Formula & Symmetry & System & Functional & Remark & Isotropic part of the ²⁹Si hyperfine tensor [MHz] & Anisotropic ²⁹Si hyperfine constant b (A∥ = a + 2b) [MHz] \\
\hline
4H-silicon carbide & P6$_3$mc & carbon on the silicon site adjacent to magnesium substituting for silicon, 4H polytype, charge +1, spin 3/2, on the hexagonal site of Si and the quasi-cubic site of Si, about Cs symmetry, nucleus: Si with 4 C at 1.87 to 1.88 Å, 1.87 Å from the atom with the most spin & PBEsol on HSE06 geometries & the isotropic part lacks core polarization & 7.80 & 0.09 \\